When an In atom (bonded to 6 O; 2.29 Å from the defect) at an O vacancy (charge +2; the missing O was bonded to 2 In and 1 Zn; nearest metals Zn at 2.0 Å, In at 2.3 Å, In at 2.6 Å, Ga at 3.2 Å and Zn at 3.3 Å) in amorphous 3:1:2 indium-gallium-zinc oxide is calculated with r²SCAN (remark: such values missed their lab check, which had only other elements; a learned potential made the glass; the sign means little, as η is near 1), the quadrupole coupling constant C_Q of ¹¹⁵In is 169 MHz and the η (EFG) is 0.91.
When an In atom (bonded to 6 O; to 5 O without the defect; 2.60 Å from the defect) at an O vacancy holding two H (charge +2; as one H on metal and a hydroxyl; the missing O was bonded to 2 In and 1 Ga; nearest metals Ga at 1.9 Å, In at 2.0 Å, In at 2.3 Å, Ga at 3.3 Å and Zn at 3.6 Å) in a-InGaZnO4 model prepared by cooling at 3 K/ps is calculated with HSE06 on r²SCAN geometries (remark: such values missed their lab check, which had only other elements; a learned potential made the glass), the quadrupole coupling constant C_Q of ¹¹⁵In is 122 MHz.
When an In atom (bonded to 5 O at 2.08 to 2.33 Å) in amorphous In-Ga oxide (In:Ga = 2:1) (defect-free, quenched sample 1) is calculated with HSE06 on r²SCAN geometries (remark: such values missed their lab check, which had only other elements; a learned potential made the glass), the quadrupole coupling constant C_Q of ¹¹⁵In is -230 MHz.
When an In atom (with a share of the trapped electrons; neighbours O at 2.14, 2.20, 2.20, 2.23 and 2.31 Å; nearest metal Zn at 3.02 Å; 4.45 Å from the defect) at interstitial H (charge -1; as a hydroxyl; nearest metals Zn at 2.3 Å, Zn at 2.4 Å, In at 2.7 Å, Zn at 2.7 Å and Zn at 2.8 Å) in amorphous In-Zn oxide (In:Zn = 1:3) is calculated with r²SCAN (remark: such values missed their lab check, which had only other elements; a learned potential made the glass; it may ionize in a larger cell; metals trap two of the electrons, and in HSE06 such forms are almost never as stable as charge +1), the quadrupole coupling constant C_Q of ¹¹⁵In is -144 MHz and the η (EFG) is 0.34.
When an In atom (bonded to 6 O; 3.74 Å from the defect) at an O vacancy (charge +2; the missing O was bonded to 3 In and 1 Zn; nearest metals In at 2.1 Å, Zn at 2.1 Å, In at 2.3 Å, In at 2.7 Å and In at 3.3 Å) in amorphous 2:1:2 indium-gallium-zinc oxide is calculated with LAK on r²SCAN geometries (remark: such values missed their lab check, which had only other elements; a learned potential made the glass), the quadrupole coupling constant C_Q of ¹¹⁵In is 177 MHz.
When an In atom (bonded to 6 O; 3.93 Å from the defect) at an O vacancy (charge 0; the missing O was bonded to 2 In and 2 Zn; nearest metals Zn at 1.6 Å, In at 1.9 Å, In at 2.2 Å, Zn at 2.4 Å and In at 3.5 Å) in amorphous 2:1:1 indium-gallium-zinc oxide is calculated with HSE06 on r²SCAN geometries (remark: such values missed their lab check, which had only other elements; a learned potential made the glass), the quadrupole coupling constant C_Q of ¹¹⁵In is 179 MHz.
When an In atom (bonded to 5 O; 3.76 Å from the defect) at interstitial H (charge -1; as H on metal; nearest metals In at 1.8 Å, In at 2.1 Å, Zn at 2.5 Å, Ga at 2.5 Å and Zn at 3.2 Å) in amorphous 4:2:3 indium-gallium-zinc oxide is calculated with LAK on r²SCAN geometries (remark: such values missed their lab check, which had only other elements; a learned potential made the glass; usually not the lowest form at this charge), the quadrupole coupling constant C_Q of ¹¹⁵In is 152 MHz.
When an In atom (bonded to 5 O; to 6 O without the defect; 2.52 Å from the defect) at an O vacancy (charge +2; the missing O was bonded to 2 In, 1 Ga and 1 Zn; nearest metals Zn at 2.1 Å, In at 2.5 Å, In at 2.5 Å, Ga at 2.7 Å and In at 3.5 Å) in amorphous 3:1:1 indium-gallium-zinc oxide is calculated with r²SCAN (remark: such values missed their lab check, which had only other elements; a learned potential made the glass; includes a lasting rearrangement of the glass), the quadrupole coupling constant C_Q of ¹¹⁵In is 118 MHz and the η (EFG) is 0.59.
We ran r²SCAN on an In atom (bonded to 5 O at 2.09 to 2.26 Å) in In2O3 in the amorphous state (quenched sample no. 4, free of defects) (remark: such values missed their lab check, which had only other elements; a learned potential made the glass) and found that its quadrupole coupling constant C_Q of ¹¹⁵In is 152 MHz and its η (EFG) is 0.87.
We ran r²SCAN on an In atom (bonded to 6 O at 2.11 to 2.50 Å) in In-Zn-O in the amorphous phase (In:Zn at. ratio 5:1) (quenched sample no. 2, free of defects) (remark: such values missed their lab check, which had only other elements; a learned potential made the glass; the sign means little, as η is near 1) and found that its quadrupole coupling constant C_Q of ¹¹⁵In is -275 MHz and its η (EFG) is 0.93.
We ran r²SCAN on an In atom (bonded to 6 O at 2.12 to 2.28 Å) in amorphous In-Ga oxide (In:Ga = 3:1) (defect-free, quenched sample 3) (remark: such values missed their lab check, which had only other elements; a learned potential made the glass) and found that its quadrupole coupling constant C_Q of ¹¹⁵In is 221 MHz and its η (EFG) is 0.72.
We ran LAK on r²SCAN geometries on an In atom (bonded to 6 O; to 5 O without the defect; 2.55 Å from the defect) at an O vacancy (charge +2; the missing O was bonded to 2 In and 2 Zn; nearest metals Zn at 2.1 Å, In at 2.1 Å, In at 2.5 Å, Zn at 2.7 Å and Zn at 3.3 Å) in amorphous 1:1:2 indium-gallium-zinc oxide (remark: such values missed their lab check, which had only other elements; a learned potential made the glass) and found that its quadrupole coupling constant C_Q of ¹¹⁵In is 220 MHz.
We ran HSE06 on r²SCAN geometries on an In atom (bonded to 4 O at 1.99 to 2.06 Å) in amorphous 4:1:1 indium-gallium-zinc oxide (quenched sample no. 2, free of defects) (remark: such values missed their lab check, which had only other elements; a learned potential made the glass) and found that its quadrupole coupling constant C_Q of ¹¹⁵In is -135 MHz.
We ran r²SCAN with semicore states on an In atom (bonded to 5 O at 2.10 to 2.18 Å) (the 2nd highest in coupling of 3 such) in amorphous 10:1:1 indium-gallium-zinc oxide (quenched sample no. 2, free of defects) (remark: such values missed their lab check, which had only other elements; a learned potential made the glass) and found that its quadrupole coupling constant C_Q of ¹¹⁵In is 182 MHz.
We ran r²SCAN on an In atom (bonded to 4 O; to 5 O without the defect; 2.49 Å from the defect) at an O vacancy holding one H (charge +1; as H on metal; the missing O was bonded to 1 In, 1 Ga and 1 Zn; nearest metals Ga at 1.8 Å, Zn at 2.0 Å, In at 2.5 Å, Zn at 3.3 Å and In at 3.8 Å) in amorphous In-Ga-Zn oxide (In:Ga:Zn = 5:1:6) (remark: such values missed their lab check, which had only other elements; a learned potential made the glass; the sign means little, as η is near 1) and found that its quadrupole coupling constant C_Q of ¹¹⁵In is -254 MHz and its η (EFG) is 0.90.
We ran r²SCAN with semicore states on an In atom (bonded to 5 O at 1.97 to 2.65 Å) in amorphous 2:2:1 indium-gallium-zinc oxide (quenched sample no. 7, free of defects) (remark: such values missed their lab check, which had only other elements; a learned potential made the glass) and found that its quadrupole coupling constant C_Q of ¹¹⁵In is -378 MHz.